Simulation summary

HSE06 on r²SCAN geometries run on heavily doped InGaZnO4 (R3m) in which 3.1×10²¹ fluorine atoms per cm³ replace 6.25% of the oxygen atoms, crystal with Ga and Zn in separate layers, periodic array of neutral dopants, site beside 1 Ga and 3 Zn, at the undoped r2SCAN lattice, site symmetry 3m, no spin-orbit coupling (remark: this method missed its lab check; another form is close in energy, and other methods may prefer it) finished: calculated electron-induced band gap change in the pristine host (jellium model, equal carrier density) = -0.244 eV, increase in the absorption threshold energy on adding the same number of electrons to the undoped host in jellium = 1.878 eV, optical effective mass of the undoped host with the same number of electrons added in a jellium background = 0.610 m_0, unscreened plasma frequency of the undoped host with the same number of electrons in a jellium background = 2.63 eV
LAK on r²SCAN geometries run on As-doped 3C-SiC (F-43m) with 3.12% of the Si sites substituted (1.5×10²¹ cm⁻³), periodically repeated neutral dopants, lattice constants fixed at the undoped r2SCAN values, no SOC (remark: the same calculation in HSE06 missed its lab check) finished: calculated electron-induced band gap change in the pristine host (jellium model, equal carrier density) = -0.051 eV, optical effective mass of the undoped host with the same number of electrons added in a jellium background = 0.377 m_0, unscreened plasma frequency of the undoped host with the same number of electrons in a jellium background = 2.35 eV
HSE06 on r²SCAN geometries run on Ge (Fd-3m) with Bi on 1.85% of the Ge sites (8.1×10²⁰ cm⁻³), periodic array of neutral dopants, at the undoped r2SCAN lattice, no spin-orbit coupling, conduction band edge taken at L (remark: this method missed its lab check; the band edge that is followed isn't the host's outermost in this method) finished: calculated electron-induced band gap change in the pristine host (jellium model, equal carrier density) = -0.035 eV
LAK on r²SCAN geometries run on heavily germanium-doped GaAs (F-43m, 1.4×10²¹ dopant atoms/cm³ on 6.25% of the arsenic sites), periodically repeated neutral dopants, lattice constants fixed at the undoped r2SCAN values, no SOC (remark: the same calculation in HSE06 missed its lab check) finished: calculated band gap change of the undoped host at the same hole concentration in a jellium background = 0.001 eV, optical band gap widening (undoped host, same hole concentration, jellium background) = 0.626 eV, hole optical mass in the jellium-doped pure host at equal carrier density = 0.456 m_0, unscreened plasma energy of the pristine host with as many holes and a uniform compensating background charge = 2.04 eV
TASK on r²SCAN+rVV10 geometries run on 2H-WSe2 (P63/mmc) with As on 6.25% of the Se sites (2.0×10²¹ cm⁻³), bulk layered crystal, periodic array of neutral dopants, at the undoped r2SCAN+rVV10 lattice, no spin-orbit coupling (remark: the same calculation in HSE06 missed its lab check) finished: calculated band gap change of the undoped host at the same hole concentration in a jellium background = 0.008 eV
r2SCAN run on heavily silicon-doped InP (F-43m, 1.2×10²¹ dopant atoms/cm³ on 6.25% of the indium sites), periodically arranged neutral impurities, cell dimensions from r2SCAN+rVV10 for the undoped crystal, no spin-orbit interaction (remark: the same calculation in HSE06 missed its lab check) finished: calculated electron-induced band gap change in the pristine host (jellium model, equal carrier density) = -0.018 eV
TASK on r²SCAN geometries run on heavily antimony-doped SnO2 (P42/mnm) with 3.12% tin-site substitution (8.6×10²⁰ cm⁻³), periodically repeated neutral dopants, lattice constants fixed at the undoped r2SCAN values, no SOC (remark: the same calculation in HSE06 missed its lab check) finished: calculated electron-induced band gap change in the pristine host (jellium model, equal carrier density) = -0.013 eV, increase in the absorption threshold energy on adding the same number of electrons to the undoped host in jellium = 1.193 eV, optical effective mass of the undoped host with the same number of electrons added in a jellium background = 0.387 m_0, unscreened plasma frequency of the undoped host with the same number of electrons in a jellium background = 1.75 eV
HSE06 on r²SCAN geometries run on c-Si (Fd-3m) at a substitutional Te doping level of 9.2×10²⁰ cm⁻³ (atomic fraction 1.85%), periodically repeated neutral dopants, lattice constants fixed at the undoped r2SCAN values, no SOC (remark: this method missed its lab check) finished: calculated electron-induced band gap change in the pristine host (jellium model, equal carrier density) = -0.061 eV, optical effective mass of the undoped host with the same number of electrons added in a jellium background = 0.355 m_0, unscreened plasma frequency of the undoped host with the same number of electrons in a jellium background = 2.67 eV
HSE06 on r²SCAN geometries run on In2O3 (Ia-3) at a substitutional Cl doping level of 1.9×10²¹/cm³ (4.17% of O positions), periodically repeated neutral dopants, lattice constants fixed at the undoped r2SCAN values, no SOC (remark: this method missed its lab check) finished: calculated electron-induced band gap change in the pristine host (jellium model, equal carrier density) = -0.203 eV, increase in the absorption threshold energy on adding the same number of electrons to the undoped host in jellium = 1.597 eV, optical effective mass of the undoped host with the same number of electrons added in a jellium background = 0.428 m_0, unscreened plasma frequency of the undoped host with the same number of electrons in a jellium background = 2.48 eV
HSE06 on r²SCAN geometries run on heavily doped InGaZnO4 (R3m) in which 3.1×10²¹ lutetium atoms per cm³ replace 25% of the zinc atoms, crystalline, Ga and Zn in distinct layers, ordered neutral dopants, lattice constants fixed at pristine r2SCAN values, SOC neglected (remark: this method missed its lab check) finished: calculated electron-induced band gap change in the pristine host (jellium model, equal carrier density) = -0.244 eV, increase in the absorption threshold energy on adding the same number of electrons to the undoped host in jellium = 1.878 eV, optical effective mass of the undoped host with the same number of electrons added in a jellium background = 0.610 m_0, unscreened plasma frequency of the undoped host with the same number of electrons in a jellium background = 2.63 eV
TASK on r²SCAN geometries run on GaN (P63mc) at a doping level of 1.2×10²¹ cm⁻³ (2.78% substitution of Ga by Be), periodically repeated neutral dopants, lattice constants fixed at the undoped r2SCAN values, no SOC (remark: the same calculation in HSE06 missed its lab check) finished: calculated band gap change of the undoped host at the same hole concentration in a jellium background = 0.035 eV, optical band gap widening (undoped host, same hole concentration, jellium background) = 0.312 eV, hole optical mass in the jellium-doped pure host at equal carrier density = 1.40 m_0, unscreened plasma energy of the pristine host with as many holes and a uniform compensating background charge = 1.10 eV
r2SCAN run on P63mc 4H-SiC with 1.56% substitution of C by As (7.6×10²⁰ cm⁻³), ordered neutral h-site dopants, 4 Si neighbors, undoped-host lattice (r2SCAN), site sym. 3m, w/o SOC (remark: the same calculation in HSE06 missed its lab check; another form is close in energy, and other methods may prefer it) finished: calculated electron-induced band gap change in the pristine host (jellium model, equal carrier density) = -0.006 eV, optical effective mass of the undoped host with the same number of electrons added in a jellium background = 0.420 m_0, unscreened plasma frequency of the undoped host with the same number of electrons in a jellium background = 1.58 eV
HSE06 on r²SCAN geometries run on S-substituted InAs (F-43m, 3.7% S occupancy on the As site, 6.6×10²⁰ cm⁻³), periodically arranged neutral impurities, cell dimensions from r2SCAN+rVV10 for the undoped crystal, no spin-orbit interaction (remark: this method missed its lab check) finished: calculated electron-induced band gap change in the pristine host (jellium model, equal carrier density) = -0.038 eV
TASK on r²SCAN geometries run on heavily hydrogen-doped SnO2 (P42/mnm) with 1.56% oxygen-site substitution (8.6×10²⁰ cm⁻³), periodically repeated neutral dopants, lattice constants fixed at the undoped r2SCAN values, no SOC (remark: the same calculation in HSE06 missed its lab check) finished: calculated electron-induced band gap change in the pristine host (jellium model, equal carrier density) = -0.013 eV, increase in the absorption threshold energy on adding the same number of electrons to the undoped host in jellium = 1.193 eV, optical effective mass of the undoped host with the same number of electrons added in a jellium background = 0.387 m_0, unscreened plasma frequency of the undoped host with the same number of electrons in a jellium background = 1.75 eV
LAK on r²SCAN+rVV10 geometries run on 2H-WS2 (P63/mmc) with N on 1.56% of the S sites (5.7×10²⁰ cm⁻³), bulk layered crystal, periodic array of neutral dopants, at the undoped r2SCAN+rVV10 lattice, no spin-orbit coupling (remark: the same calculation in HSE06 missed its lab check) finished: calculated band gap change of the undoped host at the same hole concentration in a jellium background = 0.003 eV, hole optical mass in the jellium-doped pure host at equal carrier density = 0.744 m_0, unscreened plasma energy of the pristine host with as many holes and a uniform compensating background charge = 1.03 eV
r²SCAN on r²SCAN+rVV10 geometries run on 2H-WSe2 (P63/mmc) with As on 2.08% of the Se sites (6.7×10²⁰ cm⁻³), bulk layered crystal, periodic array of neutral dopants, at the undoped r2SCAN+rVV10 lattice, no spin-orbit coupling (remark: the same calculation in HSE06 missed its lab check) finished: calculated band gap change of the undoped host at the same hole concentration in a jellium background = 0.008 eV
r2SCAN run on rhombohedral (R3m) InGaZnO4 in which 6.25% of the In is replaced by Hf ([Hf] = 7.7×10²⁰ cm⁻³), crystal with Ga and Zn in separate layers, periodic array of neutral dopants, at the undoped r2SCAN lattice, site symmetry 3m, no spin-orbit coupling (remark: the same calculation in HSE06 missed its lab check; another form is close in energy, and other methods may prefer it) finished: calculated electron-induced band gap change in the pristine host (jellium model, equal carrier density) = -0.001 eV, increase in the absorption threshold energy on adding the same number of electrons to the undoped host in jellium = 1.007 eV, optical effective mass of the undoped host with the same number of electrons added in a jellium background = 0.390 m_0, unscreened plasma frequency of the undoped host with the same number of electrons in a jellium background = 1.65 eV
HSE06 on r²SCAN geometries run on heavily doped InGaZnO4 (R3m) in which 3.1×10²¹ germanium atoms per cm³ replace 25% of the indium atoms, crystalline, Ga and Zn in distinct layers, ordered neutral dopants, lattice constants fixed at pristine r2SCAN values, SOC neglected (remark: this method missed its lab check) finished: calculated electron-induced band gap change in the pristine host (jellium model, equal carrier density) = -0.244 eV, increase in the absorption threshold energy on adding the same number of electrons to the undoped host in jellium = 1.878 eV, optical effective mass of the undoped host with the same number of electrons added in a jellium background = 0.610 m_0, unscreened plasma frequency of the undoped host with the same number of electrons in a jellium background = 2.63 eV
HSE06 on r²SCAN geometries run on heavily doped InGaZnO4 (R3m) in which 3.1×10²¹ antimony atoms per cm³ replace 25% of the zinc atoms, non-SOC calculation, crystal with distinct Ga and Zn layers, ordered array of charge-neutral dopants, local symmetry Cs, undoped lattice constants from r2SCAN (remark: this method missed its lab check) finished: calculated electron-induced band gap change in the pristine host (jellium model, equal carrier density) = -0.244 eV, increase in the absorption threshold energy on adding the same number of electrons to the undoped host in jellium = 1.878 eV, optical effective mass of the undoped host with the same number of electrons added in a jellium background = 0.610 m_0, unscreened plasma frequency of the undoped host with the same number of electrons in a jellium background = 2.63 eV
r2SCAN run on In-substituted SiGe (F-43m, 1.56% In occupancy on the Si site, 3.7×10²⁰ cm⁻³), ordered alloy, periodic dopants in charge state q = 0, undoped lattice parameters from r2SCAN, w/o SOC (remark: the same calculation in HSE06 missed its lab check) finished: calculated band gap change of the undoped host at the same hole concentration in a jellium background = 0.008 eV, hole optical mass in the jellium-doped pure host at equal carrier density = 0.299 m_0, unscreened plasma energy of the pristine host with as many holes and a uniform compensating background charge = 1.30 eV
r2SCAN run on 3C-SiC (space group F-43m) with 1.56% of the Si atoms replaced by Al (7.6×10²⁰ cm⁻³), periodically repeated neutral dopants, lattice constants fixed at the undoped r2SCAN values, no SOC (remark: the same calculation in HSE06 missed its lab check) finished: calculated band gap change of the undoped host at the same hole concentration in a jellium background = 0.019 eV, hole optical mass in the jellium-doped pure host at equal carrier density = 0.690 m_0, unscreened plasma energy of the pristine host with as many holes and a uniform compensating background charge = 1.23 eV
TASK on r²SCAN geometries run on Bi-substituted SiGe (F-43m, 0.926% Bi occupancy on the Si site, 2.2×10²⁰ cm⁻³), ordered alloy, periodic dopants in charge state q = 0, undoped lattice parameters from r2SCAN, w/o SOC (remark: the same calculation in HSE06 missed its lab check) finished: calculated electron-induced band gap change in the pristine host (jellium model, equal carrier density) = -0.008 eV, optical effective mass of the undoped host with the same number of electrons added in a jellium background = 0.306 m_0, unscreened plasma frequency of the undoped host with the same number of electrons in a jellium background = 0.989 eV
LAK on r²SCAN geometries run on In-substituted SiGe (F-43m, 3.7% In occupancy on the Ge site, 8.7×10²⁰ cm⁻³), ordered alloy, periodic dopants in charge state q = 0, undoped lattice parameters from r2SCAN, w/o SOC (remark: the same calculation in HSE06 missed its lab check) finished: calculated band gap change of the undoped host at the same hole concentration in a jellium background = 0.018 eV, hole optical mass in the jellium-doped pure host at equal carrier density = 0.343 m_0, unscreened plasma energy of the pristine host with as many holes and a uniform compensating background charge = 1.87 eV
LAK on r²SCAN geometries run on GaAs (F-43m) with Se on 3.7% of the As sites (8.1×10²⁰ cm⁻³), periodic array of neutral dopants, at the undoped r2SCAN lattice, no spin-orbit coupling (remark: the same calculation in HSE06 missed its lab check) finished: calculated electron-induced band gap change in the pristine host (jellium model, equal carrier density) = -0.008 eV